Compound & Symmetry & Case & Theory & Result \\
\hline
C$_{3}$H$_{4}$N$_{6}$O$_{2}$ & P2$_{1}$/c & - & HSE06 & calculated band gap 4.59 eV \\
AgPt$_{2}$Ti$_{2}$ & P4/mbm & - & r²SCAN & average net Bader charge per Ti atom 1.53 e; average net Bader charge per Pt atom -1.45 e; average net Bader charge per Ag atom -0.16 e \\
Cs4MgCdPb2 & C2/m & - & r2SCAN shifted to the HSE06 gap + spin-orbit coupling & refractive index at 589 nm for light polarized almost perpendicular to the bc plane 2.89; RI at 589 nm (9° from the c axis) 3.12; index of refraction for b-polarized light (589 nm) 2.44 \\
Pt$_{5}$IrTi$_{2}$ & Pbam & - & r²SCAN & average net Bader charge per Ti atom 1.69 e; average net Bader charge per Ir atom -0.48 e; average net Bader charge per Pt atom -0.58 e \\
KRbSbF$_{5}$ & Cmcm & - & r2SCAN+rVV10 & minimum Sb–F interatomic distance 1.97 Å; minimum K–F interatomic distance 2.59 Å; minimum Rb–F interatomic distance 2.89 Å \\
Sc$_{6}$PtI$_{10}$ & P$\bar{1}$ & - & r2SCAN+rVV10 & enthalpy of formation -1.34 eV per atom \\
Ni12ZnSn3 & P4/mmm & 119Sn Mössbauer spectrum & r²SCAN & site-averaged isomer shift δ$_{IS}$ (CaSnO$_{3}$ or SnO$_{2}$ reference) 1.39 mm/s \\
NpFe$_{2}$K$_{2}$O$_{6}$ & Cm & - & r2SCAN+U & energy above the convex hull 109 meV atom⁻¹; crystallographic density D$_{x}$ 5.26 g/cm³; ΔE$_{f}$ with SOC -2.259 eV per atom \\